The recoil ejection of SiF2 from the surface of α-quartz SiO2(0001) with 9.7 geminal silanols per nm², then modified (OH replaced by F: 6.3 per nm²) (kick along the outward normal to the group SiF2 as a whole, which has 2 Si-O bonds to the surface and whose Si lies 1.28 Å below the highest atom, 1.44 nm² cell at 0 K, one trajectory after a recoil of 17.77 eV) was studied in r2SCAN molecular dynamics (remark: may be off, as the trajectory didn't conserve energy well), where its force pulling the SiF2 back (at 7.51 fs) equals 8.29 eV/Å, its force pulling the SiF2 back (at 16.49 fs) equals 9.39 eV/Å, its force pulling the SiF2 back (at 26.23 fs) equals 9.33 eV/Å, its force pulling the SiF2 back (at 42.73 fs) equals 6.44 eV/Å, its force pulling the SiF2 back (at 84.73 fs) equals 0.15 eV/Å and its force pulling the SiF2 back (at 200.23 fs) equals 0.43 eV/Å.